DFT results

According to DFT (r2SCAN), HfSn2O6 (#162) (+2.4% uniaxial strain along [0001], other dimensions held) (remark: doubtful: two programs disagree under PBEsol) has a birefringence (extraordinary less ordinary index) of -0.050. According to DFT (PBEsol), GaAl2BN4 (#121) (at 9 GPa) has a birefringence (extraordinary less ordinary index) of -0.049. According to DFT (r2SCAN), Al5P2AsN2 (I-4m2) (remark: doubtful: two programs disagree under PBEsol) has a birefringence (extraordinary less ordinary index) of 0.097. At the DFT (PBEsol) level, MgWO4 (#88) (remark: doubtful: two programs disagree under PBEsol) shows a birefringence (extraordinary less ordinary index) of 0.035. According to EV93, Hf3TiRh4Bi4 (P-43m) has a birefringence (extraordinary less ordinary index) of 0.000. According to DFT (PBEsol), K3InNb2O8 (#164) (remark: doubtful) has a birefringence (extraordinary less ordinary index) of 0.036. According to DFT (PBEsol), CaBiO3 (#146) (at 10 GPa) (remark: doubtful) has a birefringence (extraordinary less ordinary index) of -0.043. According to DFT (PBEsol), Cu6AsN (#225) has a birefringence (extraordinary less ordinary index) of 0.000.